Simulation summary

According to r2SCAN, P substituting for Zn in ZnWO4 (space group P2/c) (1 in 8) has a substitution energy of 2.92 eV.
According to r2SCAN, a Mn$_\text{Fe}$ center in Fe$_2$AlSi (space group P4/mmm) (1 in 16) (remark: doubtful) has a substitution energy of -0.51 eV.
According to MACE-MPA-0 (machine-learned potential), a Co$_\text{In}$ center in TlSe-type InGaTe$_2$ (1 in 8) (remark: doubtful: the cell's symmetry or starting geometry may have kept it from a lower structure) has a substitution energy of 3.04 eV.
According to MACE-MPA-0 (machine-learned potential), B substituting for Ge (site 9 of 12) in SnGe12Si3 (space group Pm) (1 in 24) has a substitution energy of 1.20 eV.
According to HSE06, a Cd$_\text{Ag}$ center (site 4 of 4) in Sr$_2$Ag$_5$Al$_3$ (space group C222) (1 in 15) has a substitution energy of -0.05 eV.
At the PET-OMat-S (machine-learned potential) level, an Ag$_\text{Cu}$ center (7-fold site) in SrCuBi (space group R3m) (1 in 8) shows a substitution energy of -0.18 eV.
According to LDA, a Sr$_\text{Ca}$ center in CaCu$_4$In (space group F$\bar{4}$3m) (1 in 4) (remark: doubtful: it includes the strain energy of another functional's geometry) has a substitution energy of 0.75 eV.
At the PBEsol level, a Nb$_\text{Ti}$ center in TiMnGa$_4$ (space group P4/mmm) (1 in 4) shows a substitution energy of 0.79 eV.